First-principles data

Crystal & Symmetry & Method & Bulk modulus [GPa] \\
\hline
La2Ru2Al3 & #12 & r2SCAN & 94 \\
Sc4InSnN & #63 & r2SCAN & 87 \\